With PET-OMAD-S (machine-learned potential), we obtain for Sn$_3$Si$_5$ [R3m] a modulus of rigidity (Hill average) of 29.94 GPa, a Hill-averaged Young's modulus of 77.57 GPa, an elastic stiffness c11 of 109.3 GPa, an elastic stiffness c12 of 43.13 GPa, an elastic stiffness c13 of 35.94 GPa and an elastic stiffness c33 of 120.0 GPa.
Calculations on Hg$_6$S$_5$Se [P3m1] with Stillinger-Weber (force field) yield a modulus of rigidity (Hill average) of 23.18 GPa, a Hill-averaged Young's modulus of 62.18 GPa, an elastic stiffness c11 of 98.20 GPa, an elastic stiffness c12 of 51.55 GPa, an elastic stiffness c13 of 46.56 GPa and an elastic stiffness c33 of 102.6 GPa.
Calculations on Zr2VRu3Si3 [Amm2] with PET-OMat-S (machine-learned potential) yield a modulus of rigidity (Hill average) of 94.47 GPa and a Hill-averaged Young's modulus of 242.6 GPa.
With MACE-MPA-0 (machine-learned potential), we obtain for KLaZr$_2$O$_6$ [Fm$\bar{3}$m] a modulus of rigidity (Hill average) of 84.47 GPa, a Hill-averaged Young's modulus of 216.2 GPa, an elastic stiffness c11 of 325.8 GPa, an elastic stiffness c12 of 82.53 GPa, an elastic stiffness c44 of 65.94 GPa and a Voigt-Reuss-Hill Poisson ratio ν$_{VRH}$ of 0.280.
With PET-MAD-S 1.6 (machine-learned potential), we obtain for PbSi$_3$C$_4$ [Pmm2] a modulus of rigidity (Hill average) of 135.5 GPa, a Hill-averaged Young's modulus of 328.6 GPa, a Voigt-Reuss-Hill Poisson ratio ν$_{VRH}$ of 0.212, a longitudinal wave velocity of the polycrystalline aggregate of 7.968 km s⁻¹, a speed of sound (shear waves, polycrystal) of 4.816 km s⁻¹ and a θ$_D$ from elastic constants of 691.2 K.
Calculations on PbSnZr$_2$O$_6$ [P4/mmm] with SevenNet-l3i5 (machine-learned potential) yield a modulus of rigidity (Hill average) of 68.23 GPa, a Hill-averaged Young's modulus of 178.2 GPa, an elastic stiffness c11 of 292.5 GPa, an elastic stiffness c12 of 83.26 GPa, an elastic stiffness c13 of 82.61 GPa and an elastic stiffness c33 of 293.1 GPa.
With LDA, we obtain for B$_2$NP [P$\bar{6}$m2] a modulus of rigidity (Hill average) of 49.99 GPa, a Hill-averaged Young's modulus of 127.6 GPa, an elastic stiffness c11 of 479.9 GPa, an elastic stiffness c12 of 223.2 GPa, an elastic stiffness c13 of 1.23 GPa and an elastic stiffness c33 of 32.06 GPa.
With PBE, we obtain for MgZnO$_2$ [P3m1] a modulus of rigidity (Hill average) of 44.42 GPa, a Hill-averaged Young's modulus of 118.9 GPa and a relative energy vs. the Pmn21 polymorph of -20.81 meV/atom.
Calculations on ZnSiO3 [C2/m] with PBE yield a modulus of rigidity (Hill average) of 60.20 GPa, a Hill-averaged Young's modulus of 161.0 GPa, a Voigt-Reuss-Hill Poisson ratio ν$_{VRH}$ of 0.337, a longitudinal wave velocity of the polycrystalline aggregate of 7.167 km s⁻¹ and a speed of sound (shear waves, polycrystal) of 3.551 km s⁻¹.
Calculations on Ca$_3$Zn$_2$O$_5$ [R$\bar{3}$m] with MACE-MPA-0 (machine-learned potential) yield a modulus of rigidity (Hill average) of 37.40 GPa, a Hill-averaged Young's modulus of 102.2 GPa, an elastic stiffness c11 of 197.2 GPa, an elastic stiffness c12 of 108.1 GPa, an elastic stiffness c13 of 76.04 GPa and an elastic stiffness c33 of 237.1 GPa.
Calculations on GaAl$_2$Sb$_3$ [P3m1] with PBEsol yield a modulus of rigidity (Hill average) of 29.59 GPa, a Hill-averaged Young's modulus of 74.91 GPa, an elastic stiffness c11 of 97.96 GPa, an elastic stiffness c12 of 33.81 GPa and an elastic stiffness c13 of 28.08 GPa.
With PBEsol, we obtain for fcc copper (remark: doubtful) a modulus of rigidity (Hill average) of 62.24 GPa, a Hill-averaged Young's modulus of 166.9 GPa, an elastic stiffness c11 of 217.4 GPa, an elastic stiffness c12 of 154.0 GPa, an elastic stiffness c44 of 97.54 GPa and a Voigt-Reuss-Hill Poisson ratio ν$_{VRH}$ of 0.341. In the lab, Cu (Fm-3m) shows a shear modulus of 44.1 GPa (fcc, polycrystal, annealed bar), a Young's modulus of 123 GPa (approximate), a C11 of 168.4 GPa (cubic, single crystal, 298 K), a C12 of 121.4 GPa (cubic, single crystal, 298 K), a C44 of 75.4 GPa (fcc) and a Poisson's ratio of 0.35 (fcc).
With PBEsol, we obtain for HgBe$_4$SSe$_4$ [Imm2] a modulus of rigidity (Hill average) of 41.34 GPa, a Hill-averaged Young's modulus of 104.9 GPa, a Voigt-Reuss-Hill Poisson ratio ν$_{VRH}$ of 0.269, a longitudinal wave velocity of the polycrystalline aggregate of 4.962 km s⁻¹ and a speed of sound (shear waves, polycrystal) of 2.792 km s⁻¹.
Calculations on InScO$_3$ [R3c] with SevenNet-0 (machine-learned potential) yield a modulus of rigidity (Hill average) of 60.03 GPa, a Hill-averaged Young's modulus of 159.9 GPa, an elastic stiffness c11 of 260.0 GPa, an elastic stiffness c12 of 140.2 GPa, an elastic stiffness c13 of 109.4 GPa and an elastic stiffness c33 of 206.7 GPa.
Calculations on La$_2$RuAlO$_6$ [P4/mmm] with PET-OMat-S (machine-learned potential) yield a modulus of rigidity (Hill average) of 59.52 GPa, a Hill-averaged Young's modulus of 161.3 GPa, an elastic stiffness c11 of 314.5 GPa, an elastic stiffness c12 of 157.8 GPa, an elastic stiffness c13 of 91.25 GPa and an elastic stiffness c33 of 361.1 GPa.
Calculations on ZrTi3Si3Ge [Pm] with PET-OMat-S (machine-learned potential) yield a modulus of rigidity (Hill average) of 78.42 GPa, a Hill-averaged Young's modulus of 197.7 GPa, a Voigt-Reuss-Hill Poisson ratio ν$_{VRH}$ of 0.261, a longitudinal wave velocity of the polycrystalline aggregate of 6.907 km s⁻¹, a speed of sound (shear waves, polycrystal) of 3.930 km s⁻¹ and a θ$_D$ from elastic constants of 516.0 K.